| Formula | Symmetry | Case | Functional | Softest optical mode frequency at q = 0 (negative if unstable) [cm-1] |
|---|---|---|---|---|
| tetragonal SrCuSeF | P4/nmm | +1% uniaxial deformation along [110] | HSE06 | 59.83 |
| triclinic GaBr2I | P-1 | at p = 6 GPa | r²SCAN+D3(BJ) | 45.92 |
| B20 PtAl | P213 | +3.6% uniaxial strain along [111], other dimensions held | r²SCAN | 86.24 |
| BaSi2 | P4332 | -2% biaxial strain in the (111) plane | MACE-MPA-0 (machine-learned potential) | 68.03 |